DFT results

cubic LiCa in Pm-3m, no. 221 | HSE06 | density of states N(E) averaged over approximately E_F ± 0.2 eV: 0.666 states/eV per atom | average Fermi velocity: 7.554 10⁵ m/s
hexagonal Ni2C in P-62m, no. 189 | HSE06 | density of states N(E) averaged over approximately E_F ± 0.2 eV: 0.249 states/eV per atom
tetragonal AgPd2W in P4/mmm, no. 123 | AM05 | density of states N(E) averaged over approximately E_F ± 0.2 eV: 0.486 states/eV per atom | average Fermi velocity: 5.910 10⁵ m/s
Ta2Al in Fmmm | r2SCAN+SOC | density of states N(E) averaged over approximately E_F ± 0.2 eV: 0.640 states/eV per atom | average Fermi velocity: 4.428 10⁵ m/s
rhombohedral NiRh3Ca2 in R-3m, no. 166 | PBEsol | density of states N(E) averaged over approximately E_F ± 0.2 eV: 0.900 states/eV per atom
hexagonal BSe in P63mc, no. 186 | HSE06 | density of states N(E) averaged over approximately E_F ± 0.2 eV: 0.258 states/eV per atom | average Fermi velocity: 9.041 10⁵ m/s
hexagonal Sc2C in P63mc, no. 186 | r2SCAN | density of states N(E) averaged over approximately E_F ± 0.2 eV: 0.691 states/eV per atom | free-carrier plasma energy averaged over all directions: 2.075 eV | unscreened plasma energy in the basal plane: 2.416 eV | Drude plasma frequency for light polarized along c: 1.116 eV | ρ × λ (directional average): 22.99 10⁻¹⁶ Ω m² | resistivity–mean free path product in the basal plane: 16.95 10⁻¹⁶ Ω m²
hexagonal WVSe2Te2 in P-6m2, no. 187 | r2SCAN+rVV10+SOC | density of states N(E) averaged over approximately E_F ± 0.2 eV: 0.071 states/eV per atom | largest on-site spin moment: 1.104 μB | largest orbital moment magnitude on any atom: 0.001 μB
orthorhombic AgLiPd2Zr2 in Amm2, no. 38 | LDA | density of states N(E) averaged over approximately E_F ± 0.2 eV: 0.585 states/eV per atom
trigonal Zr3S4Te2 in P-3m1, no. 164, at 6 GPa | rVV10 | density of states N(E) averaged over approximately E_F ± 0.2 eV: 0.291 states/eV per atom
orthorhombic Pt2BaP4 in Immm, no. 71 | HSE06 | density of states N(E) averaged over approximately E_F ± 0.2 eV: 0.162 states/eV per atom | modulus of rigidity (Hill average): 49.86 GPa | VRH-averaged elastic modulus E: 130.8 GPa | Hill-averaged Poisson ratio: 0.312 | longitudinal sound velocity v_l (polycrystalline): 4.822 km/s | aggregate shear-wave velocity V_S: 2.521 km/s
tetragonal Ga2AgZr in P4/mmm, no. 123, (001)-plane biaxial strain: +3%, cell clamped out of plane | MS2 | density of states N(E) averaged over approximately E_F ± 0.2 eV: 0.365 states/eV per atom | average Fermi velocity: 6.308 10⁵ m/s
trigonal W3Ta2C2N3 in P3m1, no. 156 | PBEsol+SOC | density of states N(E) averaged over approximately E_F ± 0.2 eV: 0.219 states/eV per atom
Pb3Si2C3 in Fmm2 | HSE06 | density of states N(E) averaged over approximately E_F ± 0.2 eV: 0.471 states/eV per atom
NbSn2 in I4/mmm | HSE06 | density of states N(E) averaged over approximately E_F ± 0.2 eV: 0.324 states/eV per atom | average Fermi velocity: 6.834 10⁵ m/s
orthorhombic Ga2InAuBa in Imm2, no. 44 | LAK | density of states N(E) averaged over approximately E_F ± 0.2 eV: 0.370 states/eV per atom
Hf4ZnGa in I422 | AM05 | density of states N(E) averaged over approximately E_F ± 0.2 eV: 0.863 states/eV per atom
tetragonal Ta4N3 in I4/mmm, no. 139 | LDA | density of states N(E) averaged over approximately E_F ± 0.2 eV: 0.316 states/eV per atom
orthorhombic RhIr2ScB2 in Cmmm, no. 65 | optB86b-vdW | density of states N(E) averaged over approximately E_F ± 0.2 eV: 0.445 states/eV per atom
cubic InCu2Sc in Fm-3m, no. 225, using the GdCu2In cell parameters | AM05 | density of states N(E) averaged over approximately E_F ± 0.2 eV: 0.415 states/eV per atom | average Fermi velocity: 5.765 10⁵ m/s
FeB-type TiSi, (100)-plane biaxial strain: +1.6%, cell clamped out of plane | r2SCAN | density of states N(E) averaged over approximately E_F ± 0.2 eV: 0.290 states/eV per atom | strain energy: 8.795 meV/atom | direction-averaged in-plane stress σ_ip (positive for tension): 5.736 GPa
L1₂-ordered AgPd3, (001) biaxial strain, ε = -1.5% | HSE06 | density of states N(E) averaged over approximately E_F ± 0.2 eV: 0.740 states/eV per atom | strain energy: 2.352 meV/atom | direction-averaged in-plane stress σ_ip (positive for tension): -1.992 GPa
PdNi3Si4 in Amm2, -2% biaxial strain in the (100) plane | HSE06 | density of states N(E) averaged over approximately E_F ± 0.2 eV: 0.204 states/eV per atom
trigonal Ga3InPSb3 in P3m1, no. 156, uniaxial strain ∥ [1-100]: -3% | r2SCAN+rVV10 | density of states N(E) averaged over approximately E_F ± 0.2 eV: 0.074 states/eV per atom | strain energy: 6.326 meV/atom | uniaxial stress σ (positive in tension): -2.401 GPa